According to r²SCAN, vacancy-mediated iridium diffusion in cubic TaC (space group Fm-3m) (C-site substitutional–vacancy pair, vacancy also on the C site) has a QTAIM (Bader) net atomic charge of Ir at the saddle point of -1.31 e, a transition-state iridium magnetic moment of 0 Bohr magnetons, a transition-state relaxation volume of 18.9 Å3, a shortest Ir-C interatomic distance at the saddle point of 2.02 Å and a shortest Ir-Ta interatomic distance at the saddle point of 2.43 Å.